Simulation summary

trigonal PtSbSe [#156], point defect Ge(Sb), 1 in 9
functional: DFT-HSE06
density of states within about 0.4 eV of the Fermi level: 0.331 states/eV per atom

orthorhombic SnZnCu14 [#38], neutral point defect Vac(Cu) (site 5 of 7), 48-atom cell
functional: BEEF-vdW
density of states within about 0.4 eV of the Fermi level: 0.300 states/eV per atom

MgPt2Zn2Ga2 [R-3m], Pd substituting for Pt, 1 in 8
functional: optB88-vdW
density of states within about 0.4 eV of the Fermi level: 0.262 states/eV per atom

Cu3Au-type SnNi3, point defect W(Ni), 1 in 24
functional: rev-vdW-DF2
density of states within about 0.4 eV of the Fermi level: 0.753 states/eV per atom

hexagonal Al5Mo [#182]
functional: r²SCAN+SOC
density of states within about 0.4 eV of the Fermi level: 0.185 states/eV per atom

monoclinic IrRu [#8], point defect Au(Ru) (site 5 of 5), 1 in 15
functional: MS0
density of states within about 0.4 eV of the Fermi level: 0.927 states/eV per atom

orthorhombic Au5Pd2Mg [#55]
functional: DFT-HSE06
density of states within about 0.4 eV of the Fermi level: 0.214 states/eV per atom

hexagonal In3PdIrTi3 [#174], point defect Zr(Ti), 1 in 9
functional: HSE12
density of states within about 0.4 eV of the Fermi level: 0.323 states/eV per atom

cubic ZrSc3O [#221], neutral point defect Vac(Zr), 40-atom cell
functional: DFT-HSE06
density of states within about 0.4 eV of the Fermi level: 0.982 states/eV per atom

orthorhombic NiPd2Co [#65], point defect Zn(Ni), 1 in 8
functional: DFT-PBEsol
density of states within about 0.4 eV of the Fermi level: 1.318 states/eV per atom
spin polarisation near the Fermi level: -65.36 %
net spin moment of the cell: 24.82 μB
largest spin moment on one atom: 1.949 μB

Ca4Au3Sb [I4/mmm]
functional: DFT-r2SCAN
remark: doubtful
density of states within about 0.4 eV of the Fermi level: 0.425 states/eV per atom

monoclinic Pd2Sc2Ge3 [#11], neutral point defect H(i), 28-atom cell
functional: DFT-PBEsol
density of states within about 0.4 eV of the Fermi level: 0.429 states/eV per atom

tetragonal Bi8Rh3Y4 [#115], neutral point defect Rh(Bi) (site 3 of 4), 30-atom cell
functional: DFT-PBEsol
density of states within about 0.4 eV of the Fermi level: 0.707 states/eV per atom

NbNiSi [Imma]
functional: DFT (LDA)
density of states within about 0.4 eV of the Fermi level: 0.661 states/eV per atom

trigonal Mo7V2 [#164], neutral point defect Mo(V), 36-atom cell
functional: r²SCAN+rVV10+SOC
density of states within about 0.4 eV of the Fermi level: 0.527 states/eV per atom

orthorhombic InLa3Ge [#69]
functional: DFT-PBEsol
density of states within about 0.4 eV of the Fermi level: 0.873 states/eV per atom
highest zone-centre vibration of the computed cell: 170.6 cm⁻¹

monoclinic NbTa4N5 [#8], substitutional vanadium impurity at the tantalum site (site 3 of 4), 1 in 12
functional: DFT-HSE06
density of states within about 0.4 eV of the Fermi level: 0.030 states/eV per atom

hexagonal Ru3Zr3Ge2Si [#189]
functional: r²SCAN+SOC
density of states within about 0.4 eV of the Fermi level: 0.445 states/eV per atom

orthorhombic Ag5Pd7 [#25], point defect Li(Pd) (site 1 of 5), 1 in 21
functional: r²SCAN+SOC
density of states within about 0.4 eV of the Fermi level: 0.666 states/eV per atom

NbSn2PtS8 [P2/m]
functional: r²SCAN+D3(BJ)
density of states within about 0.4 eV of the Fermi level: 0.274 states/eV per atom

La3Pt2Si4 [C2/m], neutral La vacancy (site 2 of 2), 27-atom cell
functional: DFT-PBEsol
density of states within about 0.4 eV of the Fermi level: 0.609 states/eV per atom

anti-CdI2-type dititanium oxide, point defect N(O), 1 in 9
functional: HISS
density of states within about 0.4 eV of the Fermi level: 0.216 states/eV per atom

rhombohedral Ru4Zr3Sc [#166]
functional: r²SCAN+rVV10
density of states within about 0.4 eV of the Fermi level: 0.285 states/eV per atom

tetragonal Pt4Si [#129]
functional: r²SCAN+rVV10
density of states within about 0.4 eV of the Fermi level: 0.560 states/eV per atom